Simulation summary

When AlGaO3 (R-3) is calculated with DFT-PBEsol, the Hill shear modulus is 117.2 GPa, the Hill Young's modulus E_H is 300.6 GPa, the C11 is 422.5 GPa, the C12 is 166.5 GPa, the C13 is 125.4 GPa and the C33 is 398.4 GPa.

We ran PET-OMat-S (machine-learned potential) on As₄FeNi (No. 166) and found that its Hill shear modulus is 33.30 GPa, its Hill Young's modulus E_H is 91.86 GPa, its C11 is 168.6 GPa, its C12 is 98.94 GPa, its C13 is 111.7 GPa and its C33 is 158.7 GPa.

We ran PET-OMat-S (machine-learned potential) on AuCuSn₆Zr₁₀ (No. 162) and found that its Hill shear modulus is 60.86 GPa, its Hill Young's modulus E_H is 153.5 GPa, its max. Γ phonon freq. (computed cell) is 228.5 cm⁻¹, its alloy formation enthalpy from the P63/mcm parent compounds Zr₅CuSn₃ and Zr₅AuSn₃ is -1.679 meV atom⁻¹, its Poisson's ratio from the Hill-averaged bulk and shear moduli is 0.261 and its longitudinal wave speed c_L in a polycrystal is 4.843 km s⁻¹.

When Ge₂MoNbSi₆W₂ (No. 6) is calculated with PET-MAD-S 1.6 (machine-learned potential), the Hill shear modulus is 156.7 GPa, the Hill Young's modulus E_H is 363.5 GPa, the max. Γ phonon freq. (computed cell) is 417.4 cm⁻¹ and the alloy formation enthalpy from the Pm parent compounds WMoGeSi₃ and WNbGeSi₃ is 5.645 meV atom⁻¹.

We ran DFT (LDA) on ScAl3N4 (Pm-3m) and found that its Hill shear modulus is 206.1 GPa, its Hill Young's modulus E_H is 485.1 GPa, its alloy formation enthalpy from the Fm3̄m parent compounds ScN and AlN is 167.0 meV atom⁻¹, its Poisson's ratio from the Hill-averaged bulk and shear moduli is 0.177, its longitudinal wave speed c_L in a polycrystal is 11.14 km s⁻¹ and its transverse sound velocity v_t of the polycrystalline aggregate is 6.982 km s⁻¹.

We ran DFT-PBE on Sn2Si3Ge5 (Imm2) (remark: doubtful) and found that its Hill shear modulus is 41.99 GPa, its Hill Young's modulus E_H is 102.0 GPa, its Poisson's ratio from the Hill-averaged bulk and shear moduli is 0.214 and its empirically estimated Vickers hardness is 6.340 GPa.

When HgS₆Zn₅ (No. 6) is calculated with Stillinger-Weber (force field), the Hill shear modulus is 25.86 GPa, the Hill Young's modulus E_H is 70.28 GPa, the max. Γ phonon freq. (computed cell) is 466.3 cm⁻¹, the Poisson's ratio from the Hill-averaged bulk and shear moduli is 0.359, the longitudinal wave speed c_L in a polycrystal is 4.940 km s⁻¹ and the transverse sound velocity v_t of the polycrystalline aggregate is 2.317 km s⁻¹.

We ran PET-OMAD-S+D3(BJ) (machine-learned potential) on GaInSe₂ (No. 160) and found that its Hill shear modulus is 19.96 GPa, its Hill Young's modulus E_H is 50.48 GPa, its C11 is 79.86 GPa, its C12 is 28.31 GPa, its C13 is 16.25 GPa and its C33 is 51.24 GPa.

We ran MACE-MPA-0 (machine-learned potential) on CoFe₆Ni₂Pd (No. 99) (remark: doubtful: it relaxed to a cell whose proportions differ from the given one's by over 8%) and found that its Hill shear modulus is 61.76 GPa, its Hill Young's modulus E_H is 166.2 GPa, its C11 is 223.2 GPa, its C12 is 139.1 GPa, its C13 is 171.6 GPa and its C33 is 210.3 GPa.

We ran EAM (force field) on AlFe2Co3 (P-3m1) and found that its Hill shear modulus is 65.86 GPa, its Hill Young's modulus E_H is 174.2 GPa, its max. Γ phonon freq. (computed cell) is 362.2 cm⁻¹ and its alloy formation enthalpy from the Pm3̄m parent compounds FeCo and AlCo is -81.75 meV atom⁻¹.

When AsClTi (No. 156) is calculated with PET-MAD-S 1.6+D3(BJ) (machine-learned potential), the Hill shear modulus is 27.92 GPa, the Hill Young's modulus E_H is 67.82 GPa, the C11 is 111.2 GPa, the C12 is 29.30 GPa, the C13 is 10.14 GPa and the C33 is 58.66 GPa.

When Ge₂InO₇Y (No. 5) is calculated with MACE-MPA-0 (machine-learned potential), the Hill shear modulus is 43.14 GPa, the Hill Young's modulus E_H is 115.6 GPa and the max. Γ phonon freq. (computed cell) is 833.8 cm⁻¹.

We ran DFT-PBEsol on rock-salt PbTe (No. 225) and found that its Hill shear modulus is 26.52 GPa, its Hill Young's modulus E_H is 66.51 GPa, its C11 is 127.3 GPa, its C12 is 3.88 GPa, its C44 is 13.83 GPa and its Poisson's ratio from the Hill-averaged bulk and shear moduli is 0.254. Measurements on PbTe (Fm-3m) find a shear modulus of 22.6 GPa, a Young's modulus of 54.1 GPa (rock salt, ultrasonic sound velocity), a C11 of 105.3 GPa (rock salt, 300 K), a C12 of 7.64 GPa (altaite, 298 K), a C44 of 14.04 GPa (single crystal, 200 K) and a Poisson's ratio of 0.26.

When WIrO4 (Cmmm) is calculated with PET-OMat-S (machine-learned potential) (remark: doubtful: it relaxed to a cell whose proportions differ from the given one's by over 8%), the Hill shear modulus is 89.51 GPa, the Hill Young's modulus E_H is 239.3 GPa, the Poisson's ratio from the Hill-averaged bulk and shear moduli is 0.337, the longitudinal wave speed c_L in a polycrystal is 5.865 km s⁻¹, the transverse sound velocity v_t of the polycrystalline aggregate is 2.912 km s⁻¹ and the Debye temperature Θ_D from the average sound velocity is 430.6 K.

When L10 AgAu is calculated with EAM (force field), the Hill shear modulus is 34.50 GPa, the Hill Young's modulus E_H is 95.48 GPa and the mixing energy relative to Ag and Au in the Fm3̄m structure is 1.001 meV atom⁻¹.

We ran PET-OMAD-S (machine-learned potential) on TaNbN2 (Pmm2) and found that its Hill shear modulus is 197.0 GPa and its Hill Young's modulus E_H is 486.7 GPa.

When PdNi2 (I4/mmm) is calculated with MACE-MPA-0 (machine-learned potential), the Hill shear modulus is 81.16 GPa, the Hill Young's modulus E_H is 212.9 GPa, the C11 is 306.2 GPa, the C12 is 104.4 GPa, the C13 is 159.2 GPa and the C33 is 239.0 GPa.

When Cd₂MgO₄Zn (No. 38) is calculated with SevenNet-l3i5 (machine-learned potential), the Hill shear modulus is 28.60 GPa, the Hill Young's modulus E_H is 78.77 GPa, the max. Γ phonon freq. (computed cell) is 490.8 cm⁻¹, the alloy formation enthalpy from the Amm2 parent compounds MgZn₃O₄ and MgCd₃O₄ is 3.616 meV atom⁻¹, the Poisson's ratio from the Hill-averaged bulk and shear moduli is 0.377 and the longitudinal wave speed c_L in a polycrystal is 5.184 km s⁻¹.

We ran SevenNet-l3i5 (machine-learned potential) on GeO₁₂S₄Si (No. 2) and found that its Hill shear modulus is 27.17 GPa, its Hill Young's modulus E_H is 65.12 GPa, its max. Γ phonon freq. (computed cell) is 946.5 cm⁻¹, its alloy formation enthalpy from the P21/c parent compounds GeS₂O₆ and SiS₂O₆ is 0.339 meV atom⁻¹, its Poisson's ratio from the Hill-averaged bulk and shear moduli is 0.198 and its longitudinal wave speed c_L in a polycrystal is 5.032 km s⁻¹.

We ran Stillinger-Weber (force field) on Zn7Hg2S3Te6 (Cm) and found that its Hill shear modulus is 25.90 GPa, its Hill Young's modulus E_H is 69.08 GPa, its max. Γ phonon freq. (computed cell) is 403.2 cm⁻¹, its alloy formation enthalpy from the P3m1 parent compounds Hg₃STe₂ and Zn₃STe₂ is 4.100 meV atom⁻¹, its Poisson's ratio from the Hill-averaged bulk and shear moduli is 0.333 and its longitudinal wave speed c_L in a polycrystal is 4.160 km s⁻¹.

When N₆NbTi₅ (No. 12) is calculated with PET-OMAD-S (machine-learned potential), the Hill shear modulus is 153.4 GPa and the Hill Young's modulus E_H is 387.9 GPa.

When LiNaNbO₆Ta (No. 146) is calculated with MACE-MPA-0 (machine-learned potential), the Hill shear modulus is 36.11 GPa, the Hill Young's modulus E_H is 93.25 GPa, the C11 is 183.8 GPa, the C12 is 85.49 GPa, the C13 is 19.66 GPa and the C33 is 105.0 GPa.

When Li₂NbO₆Ta (No. 146) is calculated with DFT (r2SCAN), the Hill shear modulus is 79.44 GPa, the Hill Young's modulus E_H is 196.7 GPa, the alloy formation enthalpy from the R3c parent compounds LiNbO₃ and LiTaO₃ is 1.969 meV atom⁻¹, the Poisson's ratio from the Hill-averaged bulk and shear moduli is 0.238, the longitudinal wave speed c_L in a polycrystal is 6.182 km s⁻¹ and the transverse sound velocity v_t of the polycrystalline aggregate is 3.625 km s⁻¹.

We ran DFT-PBEsol on C (Fd-3m) and found that its Hill shear modulus is 529.6 GPa, its Hill Young's modulus E_H is 1143 GPa, its C11 is 1074 GPa, its C12 is 141.3 GPa, its C44 is 576.5 GPa and its Poisson's ratio from the Hill-averaged bulk and shear moduli is 0.079. Measurements on C (Fd-3m) find a shear modulus of 532.23 GPa (cubic, 298 K, quasi-isotropic), a Young's modulus of 1200 GPa (diamond, natural diamond), a C11 of 1076.4 GPa (cubic, 298 K), a C12 of 125 GPa (diamond, 300 K), a C44 of 577.4 GPa (cubic, 298 K) and a Poisson's ratio of 0.07 (diamond, CVD).